compound; symmetry; system; functional; remark; result
aqueous conversion of [Zr(C7H5O3)(OH)3(H2O)2] (distorted octahedral, singlet, ligand bound by 1 carboxyl O, protonated at phenolic O) to [Zr(C7H4O3)(OH)2(H2O)2] (octahedral, singlet, ligand bound by 1 carboxyl O and 1 phenolic O); -; "balanced by liquid water; ligand, in any protonation state: salicylate"; r²SCAN-D4/SMD//B3LYP-D4 with no outer waters; not checked against measurements; standard Gibbs free energy change at 25 °C 1.7 kJ/mol
α-cristobalite SiO2(101) with 4.9 single silanols per nm²; -; "C atom (in C5HCuF6O2; bonded to H and 2 C) of the adsorbed product of the step O-H* + Cu(hfac)2 → O-Cu(hfac)* + Hhfac, coverage 0.61 per nm²"; r²SCAN on r²SCAN+rVV10 geometries; the product may have lower forms; "ground-state QTAIM charge of C 0.15 e; C Bader charge (core-hole state, incl. hole charge) -1.25 e; Bader electron gain ΔN of the adsorbate in response to core ionization (overestimates the transferred charge) 0.23"
2H-AlN; -; vacancy–Si complex (V(Al)–Si(Al)), total spin moment of 2 μB in the 0 charge state and 1 μB in the -1 charge state; DD-r²SCAN; -; "configuration-coordinate difference ΔQ between the q = 0 and q = -1 equilibrium geometries 1.23 amu^½ Å; maximum atomic displacement between charge states 0 and -1 0.12 angstrom"
zinc-blende ZnSe; F-43m; Gd on Zn's site, with the pure elements as reservoirs; rev-vdW-DF2 with HSE06 band edges; "the guest's 4f shell is frozen; not checked against measurements"; "formation energy (EF = Eg/2) -1.39 eV; favoured charge state with the Fermi energy at the middle of the band gap 1 e"
interstitial O in amorphous Ga-Zn oxide (Ga:Zn = 5:1); -; -; DD-PBE0; "a learned potential made the glass; not checked against measurements, and a related check on crystals missed"; "standard deviation of the ε(0/-2) transition level across defect sites 0.18 eV; site-to-site standard deviation of the charge transition level ε(0/-2) relative to the VBM 0.19 eV"
acid dissociation [Mn(C2O4)(H2O)4] ⇌ [Mn(C2O4)(OH)(H2O)3]⁻ + H⁺ in water; -; ligand, in any protonation state: oxalate; r²SCAN-D4/SMD//B3LYP-D4 with no outer waters and a literature proton hydration energy; "the same calculation in ωB97M-V/SMD missed its lab check; the method's mean absolute error on like measurements is 4.0 log units"; dissociation constant (pKa, 25 °C) 12.5
ordered Mg0.5Zn0.5Se; P-4m2, tetragonal; Al interstitial, alloy with ordered site occupancies; r²SCAN+rVV10 with HSE06 band edges; "a lower state may be missing; an unsure finite-size correction; the host's gap may be too narrow"; "transition level ε(3+/+) measured from the VBM 1.80 eV; transition level ε(3+/+) measured down from the CBM 1.14 eV"
reaction CoCp2(g) + 2 SiH3CH3(g) → CoSi2(s) + 6 C2H2(g) + 5 H2(g); -; -; optB88-vdW//rev-vdW-DF2; this method missed its lab check, putting depositions too far uphill; "reaction energy without zero-point or thermal corrections 12.28 eV; Gibbs reaction energy at 200 °C, all gases at 1 bar each 6.04 eV; Gibbs reaction energy at 300 °C, all gases at 1 bar each 4.94 eV; Gibbs reaction energy at 400 °C, all gases at 1 bar each 3.81 eV"
wurtzite ZnO(0001) capacitor with Re(0001) electrodes under short-circuit boundary conditions; -; thickness 8 cation planes, hcp Re electrodes strained to the film's lattice, monodomain; RPBE on r²SCAN+rVV10 geometries; "the same calculation in HSE06 missed its lab check; an interface reacted; a band edge is near the Fermi level in r2SCAN+rVV10, so carriers may spill into the film"; "n-type Schottky barrier with polarisation pointing away from the interface -0.90 eV; n-type Schottky barrier with polarisation pointing towards the interface -0.13 eV; Φp (P pointing away from the interface) 1.81 eV; hole barrier Φh at the interface with positive bound polarization charge 1.04 eV"
breaking of the Si-Ge bond in a cluster model of SiGe, Si(GeH3)(OH)2-GeH3, on reaction with F⁻ in the aqueous phase; -; no extra explicit H2O, [etchant] = 1 M, associative mechanism; DLPNO-CCSD(T)/CBS//B3LYP-D4 plus ωB97M-V/SMD solvation; "this method missed its lab check; with so few waters the separated reactants lie too high, so the etchant seems too reactive"; "ΔG of the reactant complex vs. separated reactants (25 °C) -40.6 kJ/mol; Gibbs free energy of the first transition state (Si-F bond formation) relative to the separated reactants at 25 °C -18.7 kJ/mol; ΔG(INT1, adduct) at 25 °C relative to separated reactants -61.0 kJ/mol; G_rel of intermediate 2 after bond scission and attachment of a new group to the center (25 °C, reference: separated reactants) -78.7 kJ/mol; relative Gibbs energy of the third transition state (hydrogen transfer, 25 °C, separated reactants = 0) -61.3 kJ/mol; Gibbs free energy change from the separated reactants to the product complex at 25 °C -132.3 kJ/mol"
hexagonal BN; -; vacancy–Be complex (V(N)–Be(B)), at the measured lattice, charge +1, spin 1/2, about Cs symmetry, nucleus: N with 3 B at 1.38 to 1.48 Å, 1.38 Å from the atom with the most spin, mean of 2 alike, the lower in isotropic coupling's size of 2 such; HSE06; this charge is never the stable one; Np↑ − Np↓ in the atom's PAW sphere 0.010 electrons
non-polar orthorhombic (Pbcn) HfO2 with In on 6.25% of the cation sites and compensating vacancies on 1.56% of the O sites; -; clamped to the polar phase's (001) plane at 0% biaxial strain, in its own lowest orientation, one quasi-random Hf30In2O63 cell; r²SCAN+rVV10; not checked against measurements; "min(apc, bpc, cpc) 5.028 angstrom; intermediate edge length of the pseudocubic cell 5.232 angstrom; longest edge of the pseudocubic cell 5.582 angstrom"